Compound	System	Method	Remark	Result
amorphous In-Ga-Zn oxide (In:Ga:Zn = 1:3:2)	Ga atom (bonded to 5 O; 3.73 Å from the defect) at an O vacancy holding one H (charge +1; as H on metal; the missing O was bonded to 2 In, 1 Ga and 1 Zn; nearest metals In at 2.1 Å, In at 2.2 Å, Ga at 2.2 Å, Zn at 2.6 Å and Zn at 3.6 Å)	r2SCAN	such values missed their lab check; a learned potential made the glass	nuclear quadrupole coupling constant C_Q of ⁷¹Ga 16.8 MHz; asymmetry parameter of the nuclear quadrupole interaction 0.57
amorphous gallium zinc oxide with an atomic Ga:Zn ratio of 1:1	Ga atom (bonded to 5 O; 2.35 Å from the defect) at interstitial H (charge +1; as a hydroxyl; nearest metals Ga at 2.3 Å, Zn at 2.3 Å, Ga at 2.4 Å, Ga at 2.6 Å and Zn at 2.8 Å)	HSE06 on r²SCAN geometries	such values missed their lab check; a learned potential made the glass	nuclear quadrupole coupling constant C_Q of ⁷¹Ga 11.6 MHz
low-density a-InGaZnO4 (ρ = 5.53 g/cm³)	Ga atom (bonded to 5 O at 1.83 to 2.19 Å), no defects, quench #2	r²SCAN with semicore states	such values missed their lab check; a learned potential made the glass	nuclear quadrupole coupling constant C_Q of ⁷¹Ga 27.1 MHz
amorphous In-Ga-Zn oxide (In:Ga:Zn = 1:2:1)	Ga atom (with a share of the trapped electrons; neighbours O at 1.85, 1.87 and 1.95 Å; nearest metal In at 2.56 Å; 1.63 Å from the defect) at an O vacancy (charge 0; the missing O was bonded to 1 In, 2 Ga and 1 Zn; nearest metals Ga at 1.6 Å, In at 1.7 Å, Ga at 2.1 Å, Zn at 2.5 Å and Zn at 3.6 Å)	r2SCAN	such values missed their lab check; a learned potential made the glass	nuclear quadrupole coupling constant C_Q of ⁷¹Ga 25.8 MHz; asymmetry parameter of the nuclear quadrupole interaction 0.54
a-InGaZnO (In:Ga:Zn = 3:2:1)	Ga atom (bonded to 4 O at 1.82 to 1.90 Å), no defects, quench #1	r²SCAN with semicore states	such values missed their lab check; a learned potential made the glass	nuclear quadrupole coupling constant C_Q of ⁷¹Ga -17.9 MHz
a-InGaZnO (In:Ga:Zn = 5:1:6)	Ga atom (with a share of the trapped electrons; neighbours O at 1.82, 1.91, 2.02 and 2.03 Å; nearest metal In at 2.85 Å; 1.67 Å from the defect) at an O vacancy (charge 0; the missing O was bonded to 1 In, 1 Ga and 2 Zn; nearest metals Ga at 1.7 Å, In at 1.8 Å, Zn at 1.9 Å, Zn at 2.8 Å and Zn at 2.9 Å)	LAK on r²SCAN geometries	such values missed their lab check; a learned potential made the glass	nuclear quadrupole coupling constant C_Q of ⁷¹Ga -9.6 MHz; asymmetry parameter of the nuclear quadrupole interaction 0.61
amorphous In-Ga-Zn oxide (In:Ga:Zn = 2:1:1)	Ga atom (bonded to 4 O at 1.81 to 1.94 Å), defect-free, quenched sample 3	r²SCAN with semicore states	such values missed their lab check; a learned potential made the glass	nuclear quadrupole coupling constant C_Q of ⁷¹Ga 21.4 MHz
amorphous indium gallium oxide with an atomic In:Ga ratio of 3:1	Ga atom (bonded to 5 O at 1.92 to 2.04 Å), no defects, quench #1	r²SCAN with semicore states	such values missed their lab check; a learned potential made the glass	nuclear quadrupole coupling constant C_Q of ⁷¹Ga 17.8 MHz
amorphous indium gallium oxide with an atomic In:Ga ratio of 1:2	Ga atom (bonded to 4 O and 1 H; to 4 O without the defect; 2.15 Å from the defect) at interstitial H (charge -1; as H on metal; nearest metals In at 1.8 Å, Ga at 2.1 Å, Ga at 3.1 Å, Ga at 3.4 Å and Ga at 3.7 Å)	LAK on r²SCAN geometries	such values missed their lab check; a learned potential made the glass; usually not the lowest form at this charge	nuclear quadrupole coupling constant C_Q of ⁷¹Ga 18.1 MHz
amorphous In-Ga oxide (In:Ga = 2:1)	Ga atom (with a share of the trapped electrons; neighbours O at 1.84, 1.90 and 1.96 Å; nearest metal In at 2.68 Å; 4.01 Å from the defect) at interstitial H (charge -1; as a hydroxyl; nearest metals In at 2.5 Å, Ga at 2.5 Å, In at 2.6 Å, In at 2.6 Å and In at 2.9 Å)	r2SCAN	such values missed their lab check; a learned potential made the glass; it may ionize in a larger cell; metals trap two of the electrons, and in HSE06 such forms are almost never as stable as charge +1; includes a lasting rearrangement of the glass; the sign means little, as η is near 1	nuclear quadrupole coupling constant C_Q of ⁷¹Ga -15.4 MHz; asymmetry parameter of the nuclear quadrupole interaction 0.90
a-InGaZnO (In:Ga:Zn = 2:2:1)	Ga atom (bonded to 5 O; 2.70 Å from the defect) at interstitial H (charge -1; as a hydroxyl; nearest metals Zn at 2.3 Å, Zn at 2.4 Å, Ga at 2.7 Å, Zn at 2.7 Å and Ga at 2.7 Å)	r2SCAN	such values missed their lab check; a learned potential made the glass; the structure isn't a minimum in HSE06; metals trap two of the electrons, and in HSE06 such forms are almost never as stable as charge +1; the sign means little, as η is near 1	nuclear quadrupole coupling constant C_Q of ⁷¹Ga -20.9 MHz; asymmetry parameter of the nuclear quadrupole interaction 0.93
Ga2O3 in the amorphous phase	Ga atom (with a share of the trapped electrons; neighbours O at 1.92, 1.94 and 1.97 Å; nearest metal Ga at 2.87 Å; 1.43 Å from the defect) at an O vacancy (charge 0; the missing O was bonded to 4 Ga; nearest metals Ga at 1.4 Å, Ga at 2.0 Å, Ga at 2.1 Å, Ga at 2.2 Å and Ga at 3.4 Å)	LAK on r²SCAN geometries	such values missed their lab check; a learned potential made the glass	nuclear quadrupole coupling constant C_Q of ⁷¹Ga -28.4 MHz; asymmetry parameter of the nuclear quadrupole interaction 0.52